Simulation summary

Crystal  Case  Method  Shortest bond of Sc (at its best place at the wall) [Å]  Bader charge of Sc (at its best place at the wall) [e]  Shortest bond of Sc (in its preferred domain) [Å]  Bader charge of Sc (in its preferred domain) [e]
Sc_Zn at the 180° domain wall parallel to (21-30) in hexagonal wurtzite ZnO  an IDB* with a kink every 2½ cells, whose step moves those kinks, charge +1, one defect per 89 Å² of wall  r2SCAN+rVV10  1.97  2.03  1.98  2.02